Simulation summary

Q: What does DFT (r2SCAN) give for O12Os2Y5 in C2/m?
A: The G is 79 GPa and the modulus of elasticity is 207 GPa.

Task: estimate the rev-vdW-DF2 result for SbTe2 in P-3m1.
Answer: volume 31.9 Å3/atom

Task: estimate the r2SCAN+U result for a Ca2CrO4(001) slab in Pbca.
Answer: ionization potential 3.84 eV

Task: estimate the DFT (r2SCAN) result for an AlCoSc(110) slab in Amm2.
Answer: γ_surf 1.72 J m-2

Task: estimate the DFT (r2SCAN) result for Rh2B in R3m (no spin).
Answer: volume 11.5 Å3/atom

Task: estimate the DFT (r2SCAN) result for the (100) surface of LiCa4B3N6 in Im-3m.
Answer: ionization potential 2.36 eV

Task: estimate the a learned potential, on slabs that it relaxed and DFT didn't result for AlHfPt in Pnma.
Answer: mean surface energy γ of the equilibrium morphology (slabs relaxed by ML force field, not by DFT) 2.151 J m-2, surface area share of the dominant form in the equilibrium morphology (slabs relaxed by ML potential, not DFT) 30 %, flatness of the equilibrium crystal shape from slabs relaxed with a machine-learning potential rather than DFT 1.06, Wulff shape elongation (MLIP-relaxed slabs, no DFT relaxation) 1.02 and sphericity Ψ of the Wulff construction from slabs optimized with a machine-learned interatomic potential and not with DFT 0.96

Task: estimate the DFT (r2SCAN) result for Al3Co in P6_3/mmc.
Answer: crystallographic density D_x 4.22 g/cm³, ΔE vs. competing phases -1 meV/atom, atomization energy per atom 4.24 eV per atom and total density of states (TDOS) at E_F 0.17 per eV per atom

Task: estimate the DFT (r2SCAN) result for AlSc2Si in Amm2.
Answer: elongation of the Wulff polyhedron 1.06, flatness of the Wulff polyhedron 1.165, dominant facet family's share of the equilibrium crystal shape (ECS) area 58 %, average surface energy of the equilibrium crystal shape 1.28 J m-2, energy of formation of a 5 nm nanocrystal -0.445 eV per atom and sphericity (Wulff construction) 0.89

Task: estimate the DFT (r2SCAN) result for a Ge3Ti3V2(10-10) slab in P6_3/mcm.
Answer: γ_surf 2.06 J m-2

Q: What does DFT (r2SCAN) give for an AlBa3Zn2(010) slab in C2/c?
A: The γ_surf is 0.37 J m-2.

Task: estimate the DFT (r2SCAN) result for BaO6TeZr in P-31c.
Answer: crystallographic density D_x 5.16 g/cm³, ΔE vs. competing phases 11 meV/atom and atomization energy per atom 5.53 eV per atom

Q: What does DFT (PBEsol) give for V5GeSi2 in I4/mcm?
A: The formation energy from the elements is -0.54 eV per atom.

Task: estimate the hybrid DFT (HSE06) result for lithium oxalate in P2_1/c.
Answer: theoretical E_gap 5.34 eV

Q: What does r2SCAN+rVV10 give for spinel MgS4Yb2?
A: The crystallographic density D_x is 5.02 g/cm³, the ΔE vs. competing phases is 78 meV/atom and the atomization energy per atom is 4.59 eV per atom.

Task: estimate the DFT (r2SCAN) result for Al3MnTa2 in R-3m.
Answer: formation energy from the elements -0.36 eV per atom

Q: What does r2SCAN+rVV10 give for Ba4O12TiZr3 in Im-3m?
A: The crystallographic density D_x is 6.21 g/cm³, the ΔE vs. competing phases is 9 meV/atom and the atomization energy per atom is 6.91 eV per atom.

Q: What does DFT (r2SCAN) give for Zr9O2N4 in P-3c1?
A: The formation energy from the elements is -1.83 eV per atom.

Q: What does DFT (r2SCAN) give for an OZn2Zr4(31-1) slab in C2/m (remark: on (31−1), next to Zr)?
A: The ΔE‡_diss(H2*, r²SCAN) is 0.06 eV, the dissociative chemisorption energy of H2 with fragments on neighbouring sites at the r²SCAN level is -2.00 eV and the r2SCAN transition-state energy for H2 dissociation is -0.40 eV.

Q: What does DFT (r2SCAN) give for an As4CdGa4Se(11-23) slab in R3m (remark: may be polar)?
A: The γ_surf is 0.76 J m-2.

Task: estimate the r2SCAN+rVV10 result for Ce2CoCuGe4 in Amm2.
Answer: net magnetization 0.00 μB per atom

Task: estimate the DFT (r2SCAN) result for a Ba24GaO36Sr11(011) slab in Pm.
Answer: γ_surf 0.44 J m-2

Task: estimate the hybrid DFT (HSE06) result for Ag8S8Sn3Te4W in Cm.
Answer: theoretical smallest direct band-gap energy E_g,dir 1.14 eV

Task: estimate the an optimally tuned hybrid (PBE-based) result for B3LiN6Sr4 in Im-3m.
Answer: SR exact-exchange weight from optimal tuning 26.6 % and second central moment of the Wannier function used in the tuning procedure 1.69 Å²